Computed values

Compound & Symmetry & Theory & Result \\
\hline
CaIn₁₅Sn₄ intermetallic & P4/mmm & r2SCAN & color coordinate L* 95; a* 0.00; CIELAB b* (+ yellow, − blue) 0.00; chroma C* 0.00 \\
MnP₃O₉ & P1̄ & r2SCAN+U shifted to the HSE06 gap & direct optical absorption onset E_onset at 1 μm⁻¹ 3.45 eV; calculated offset of the absorption onset above the band gap 0.11 eV; direct optical absorption onset E_onset at 10 μm⁻¹ 4.43 eV; 589 nm absorption coefficient due to k-conserving transitions 0.00 per μm; ideal solar conversion efficiency of a 0.5 micron thick PV cell without phonon-assisted absorption 1.4 % \\
ZrAgInSn & Pmmm & r2SCAN & Zr 4d orbital occupancy per atom 3.4; occupied Zr 4d band center relative to the Fermi level -2.18 eV; Ag 4d orbital occupancy per atom 9.8; occupied Ag 4d band center relative to the Fermi level -5.34 eV; In 5s orbital occupancy per atom 1.2; occupied In 5s band center relative to the Fermi level -6.10 eV \\
struvite-type KMgAsO₄·6H₂O & - & r2SCAN+rVV10 & K 3p orbital occupancy per atom 6.0; normalized first moment of the occupied K 3p projected density of states about the VBM -11.44 eV; H 1s orbital occupancy per atom 0.4; normalized first moment of the occupied H 1s projected density of states about the VBM -6.43 eV; As 4s orbital occupancy per atom 0.5; normalized first moment of the occupied As 4s projected density of states about the VBM -7.63 eV \\
C₇H₁₄AgF₃O₃S₄Si & P2₁ & r2SCAN+rVV10 & electric field gradient Vzz at Ag -12.8 ×10²¹ V/m²; EFG asymmetry parameter η at the Ag site 0.49; electric field gradient Vzz at Si 3.72 ×10²¹ V/m²; EFG asymmetry parameter η at the Si site 0.13 \\
barium copper hafnium selenide Ba₂Cu₂HfSe₅ & C2/m & r2SCAN+rVV10 & modulus of rigidity 28.6 GPa; modulus of elasticity 72.8 GPa; negative ratio of transverse to axial strain 0.27; D_calc 6.58 g/cc; hydrostatic bulk modulus 53.1 GPa; A^U 0.58 \\
copper iron oxide CuFeO & P4/nmm & r2SCAN & K0 173 GPa \\
strontium calcium copper germanide SrCaCu₂Ge₂ & P3̄m1 & r2SCAN & size of the Ca NMR quadrupolar coupling CQ 0.802 MHz; highest nuclear quadrupole resonance frequency of calcium 0.172 MHz; electric field gradient Vzz at Cu 3.57 ×10²¹ V/m²; EFG asymmetry parameter η at the Cu site 0.00; size of the Cu NMR quadrupolar coupling CQ 19.0 MHz; highest nuclear quadrupole resonance frequency of copper 9.50 MHz \\
Y5AuSn3 & P63/mcm & r2SCAN & density of states at the Fermi level with spin-orbit coupling 0.62 per eV per atom \\
K2AgMoBr6 & R-3m & r2SCAN+U+rVV10 & first-neighbor distance r(Mo–Br) 2.61 Å; first-neighbor distance r(Ag–Br) 2.78 Å; first-neighbor distance r(K–Br) 3.51 Å \\
bismuth tungsten oxide Bi₁₇W₃O₃₄ & P1 & r2SCAN+U shifted to the HSE06 gap & RI at 589 nm (45° from the c axis) 2.52; refractive index at 589 nm in a direction 20° from the b axis 2.54; refractive index at 589 nm for light polarized at 26° to a 2.61 \\
ScMg₂ intermetallic & Cmcm & r2SCAN & reflectance dip wavelength 420 nm; dip reflectance 54 % \\